Relaxed structures from a DFT study of Ca on Ga's site next to Cl on O's site in Ga2O3 (C2/m); on the O site with 3 Ga at a mean 1.91 Å and the Ga site with 6 O at a mean 2.00 Å

They can include metastable forms, forms that only their symmetry keeps from distorting, and reference structures, such as a clean host or a free molecule. Many lattices were held, and may come from another functional. Learned potentials proposed many of the starting structures, and made any amorphous part.

A supercell with the defect (1 Ca, 1 Cl, 67 Ga and 101 O atoms, charge +1, net moment 1 μB), relaxed in HSE06:
170
Lattice="-3.3507 -4.5598 -11.2842 -1.3888 -12.1593 5.641 -10.8679 6.0797 -5.6454" pbc="T T T"
Ga -13.51 -1.513 -15.26
Ga -13.509 1.519 -15.256
O -13.069 -4.559 -13.503
O -13.066 -1.522 -13.49
O -13.033 1.525 -13.492
Ga -10.179 -3.06 -12.934
Ga -10.175 -0.023 -12.948
O -9.182 -4.581 -12.64
O -9.193 -1.543 -12.635
Ga -13.415 -6.075 -12.353
Ga -13.421 -3.041 -12.345
Ga -13.389 0.001 -12.339
O -11.53 -6.079 -11.67
O -11.531 -3.044 -11.655
O -11.511 -0.012 -11.65
O -5.382 -4.575 -11.642
O -7.421 -6.1 -10.969
O -13.6 -4.55 -10.953
O -13.597 -7.617 -10.942
O -7.451 -3.077 -10.902
O -13.577 -1.52 -10.933
Ga -11.734 -10.684 -10.267
Ga -11.728 -4.53 -10.278
Ga -11.761 -7.589 -10.246
Ga -5.521 -6.086 -10.246
Ga -5.553 -3.056 -10.228
Ga -11.699 -1.519 -10.24
Ga -11.691 1.513 -10.24
Ga -8.959 -9.133 -10.091
O -9.836 -7.565 -9.94
O -3.624 -6.074 -9.918
O -9.814 -4.533 -9.935
O -9.794 -1.539 -9.894
O -9.788 1.488 -9.91
Ga -8.835 -6.047 -9.836
Ga -8.787 -3.039 -9.597
Ga -8.822 -0.029 -9.57
O -12.093 -9.165 -9.155
O -12.129 -6.031 -9.153
O -12.043 -12.179 -9.073
O -5.857 -7.577 -9.074
O -5.92 -4.586 -9.074
O -12.054 -3.036 -9.083
O -5.884 -1.546 -9.06
O -12.038 -0.001 -9.085
O -11.97 3.055 -9.091
Cl -7.959 -9.227 -8.091
O -8.377 -5.861 -7.996
O -8.364 -12.203 -7.793
O -8.346 -2.99 -7.823
O -8.312 0.022 -7.825
Ga -11.688 -9.167 -7.375
Ga -11.72 -6.041 -7.377
Ga -5.454 -13.692 -7.299
Ga -5.432 -10.666 -7.296
Ga -5.405 -7.592 -7.273
Ga -5.414 -4.549 -7.312
Ga -11.569 -3.036 -7.318
Ga -5.435 -1.519 -7.29
Ga -11.568 0.001 -7.316
Ga -11.545 3.033 -7.311
O -10.839 -7.594 -7.238
O -10.581 -4.593 -7.062
O -4.45 -12.184 -7.016
O -10.588 -10.632 -7.041
O -4.457 -9.136 -7.018
O -4.425 -6.061 -7.02
O -4.434 -3.033 -7.018
O -10.583 -1.518 -7.022
O -10.569 1.511 -7.024
O -10.566 4.555 -7.035
Ga -8.671 -13.749 -6.664
Ga -2.538 -3.04 -6.679
Ga -8.674 -1.466 -6.668
Ga -8.666 1.53 -6.654
Ga -8.696 -4.401 -6.563
Ga -8.745 -10.83 -6.476
Ca -8.898 -7.538 -6.425
O -6.78 -13.71 -5.986
O -6.765 -10.713 -5.976
O -12.921 -9.144 -5.993
O -12.936 -6.048 -5.987
O -6.771 -4.535 -6.042
O -6.768 -1.506 -5.994
O -6.765 1.525 -5.983
O -6.674 -7.573 -5.92
O -2.697 -4.561 -5.293
O -8.834 -2.954 -5.252
O -2.685 -1.517 -5.282
O -8.828 0.017 -5.269
O -8.825 3.037 -5.269
O -8.848 -12.265 -5.203
O -8.816 -9.366 -5.164
O -8.82 -5.789 -5.149
Ga -6.902 -12.19 -4.552
Ga -6.912 -9.144 -4.563
Ga -13.031 -7.598 -4.62
Ga -6.905 -6.065 -4.592
Ga -6.906 -3.003 -4.601
Ga -6.933 0.012 -4.584
Ga -6.935 3.03 -4.583
O -11.05 -7.594 -4.384
O -5.033 -15.215 -4.254
O -5.004 -12.18 -4.251
O -11.189 -4.519 -4.271
O -5.007 -3.022 -4.283
O -11.157 -1.512 -4.288
O -5.025 0.007 -4.257
O -11.143 1.536 -4.29
O -5.015 -9.137 -4.242
O -5.012 -6.074 -4.247
Ga -4.038 -13.701 -3.963
Ga -4.026 -10.655 -3.964
Ga -4.04 -7.607 -3.99
Ga -4.034 -4.553 -4.014
Ga -10.184 -3.018 -3.964
Ga -4.023 -1.503 -4.001
Ga -10.182 0.008 -3.985
Ga -10.191 -9.169 -3.927
Ga -10.198 -6.016 -3.929
O -7.217 -4.517 -3.461
O -7.227 -10.672 -3.402
O -7.313 -7.594 -3.431
O -7.271 -1.51 -3.436
O -7.279 1.515 -3.422
O -3.535 -4.558 -2.261
O -3.553 -13.683 -2.197
O -3.578 -10.645 -2.188
O -9.72 -9.123 -2.178
O -3.584 -7.61 -2.211
O -9.716 -6.072 -2.184
O -9.702 -3.045 -2.207
O -3.551 -1.518 -2.234
O -3.569 1.493 -2.201
Ga -6.828 -7.585 -1.659
Ga -6.839 -4.545 -1.702
Ga -6.833 -1.531 -1.67
Ga -6.809 -10.636 -1.631
O -5.839 -9.103 -1.356
O -5.834 -6.055 -1.365
O -11.973 -4.565 -1.378
O -5.833 -12.166 -1.348
O -5.822 -3.043 -1.347
Ga -3.892 -6.083 -1.106
Ga -3.872 -3.047 -1.13
Ga -3.911 -0.019 -1.066
Ga -3.94 -12.162 -1.03
Ga -3.931 -9.117 -1.038
Ga -10.06 -7.603 -1.038
Ga -10.067 -4.554 -1.043
O -2.037 -9.113 -0.367
O -8.175 -7.607 -0.369
O -2.035 -6.071 -0.379
O -8.15 -4.555 -0.38
O -2.018 -3.04 -0.372
O -4.068 -4.548 0.242
O -10.24 -6.094 0.344
O -4.104 -10.624 0.376
O -4.093 -7.578 0.379
Ga -2.197 -7.604 1.036
Ga -2.172 -4.557 1.042
Ga -2.225 -10.627 1.06
O -6.477 -6.133 1.331
O -6.418 -9.11 1.398
Ga -5.437 -10.63 1.67
Ga -5.412 -7.603 1.699
O -2.499 -12.176 2.202
O -2.571 -9.111 2.214
O -2.453 -6.092 2.186
Ga -2.082 -12.168 3.984
